PBEsol run on layered hexagonal (held flat) AlN with Li on 16.7% of the cation sites and P on 16.7% of the cation sites, stress-free, one quasi-random Al32Li8P8N48 cell (remark: not checked against measurements) finished: energy above the wurtzite phase = 168.1 meV per formula unit
transition-state theory on r2SCAN+rVV10 with PBEsol's prefactor run on single Ni adatom at a close-packed step of Ta(110) (remark: this method missed its lab check on barriers; the program warned about an electronic state; the slab's magnetism may be an artefact) finished: terrace hopping rate per path at 25 °C = 3500 s⁻¹, terrace hopping rate per path at 100 °C = 190000 s⁻¹, terrace hopping rate per path at 250 °C = 1.9e+07 s⁻¹, terrace hopping rate per path at 400 °C = 2.4e+08 s⁻¹